Mg3Hf2TiPt6 [I4/mmm, #139], (103)-oriented surface by r2SCAN -> workfunction 3.96 eV
K2MnV2O7 [P-421m, #113], temperature: 300 by Boltzmann equation in the hybrid HSE06 -> mean relative phonon linewidth at 300 K (BTE, HSE06) 8.91 %
NiGaO3 [P-1] by HSE06 -> mean free path above which phonons carry half of the heat at 300 K (Boltzmann transport, HSE06) 53.3 nm, four-phonon scattering rate normalized to the total rate for heat-carrying phonons at 300 K (BTE at the HSE06 level) 4.0 %
Sc2RuZn3 [R-3m, #166] by r2SCAN -> magnetic moment 0.00 μ_B/atom
CaMgZn2O4 [Cmmm, #65] by r2SCAN -> mass density 5.11 g cm⁻³, cohesive energy 4.53 eV atom⁻¹
Bi2FeTa3O12 [Pc] by r2SCANh -> highest magnetic moment on any atom 3.96 μB, magnetic polarization J 0.00 T, energy gain of the FM state over the most stable alternative spin configuration -7 meV per magnetic atom
AlZr3N2 [P63/mmc] by r2SCAN -> E_f -1.44 eV atom⁻¹
La6YCd [Fm-3m, #225] by r2SCAN -> magnetic moment 0.07 μ_B/atom